Calculated properties

crystal & space group & theory & volume [Å³/atom] \\
\hline
La5Os2O12 & No. 12 & HSE06 & 15.0 \\
Ge3Te4 & No. 227 & r2SCAN & 30.8 \\
Fe4Pd5 & No. 139 & r2SCAN & 13.9 \\
Li2HgGeO4 & I-42m & HSE06 & 11.8 \\
Ba2Sr3Bi3 & No. 193 & r2SCAN & 41.8 \\
CaMg2P2 & No. 164 & HSE06 & 21.5 \\
TiTa4W3 & No. 47 & r2SCAN & 16.9 \\
Sr2ZnF2 & No. 139 & r2SCAN & 22.8 \\